When a surface Ru atom (bonded to 9 Ru, and to Cl and Si of the adsorbate; level with the adsorbate-free surface's top heavy atom) beside reacted SiHCl3 (split into Cl2Si (on Ru), H (on Ru) and Cl (on Ru)) on clean Ru(0001) surface (coverage 0.99 per nm²) is calculated with PBEsol ΔSCF on r2SCAN+rVV10 geometries (remark: its lab check passed, but had no case like this; other products may be lower), the core-level Ru 3d5/2 binding energy (from the Fermi level, calibrated to one measured line) is 279.80 eV and the core-level Ru 3d5/2 binding-energy shift (relative to the substrate's own line) is -0.19 eV.
When a surface Ru atom (bonded to 6 Al and 4 Ru, and to C of the adsorbate; 0.1 Å above the adsorbate-free surface's top heavy atom; one of 2 alike) beside reacted CF2 (split into CF (on Ru) and F (on Al)) on clean RuAl(110) surface (coverage 1.00 per nm²) is calculated with r2SCAN ΔSCF on r2SCAN+rVV10 geometries (remark: its lab check passed, but had no case like this; its calibration, in a metal, may not carry over; other products may be lower), the core-level Ru 3d5/2 binding energy (from the Fermi level, calibrated to one measured line) is 279.13 eV.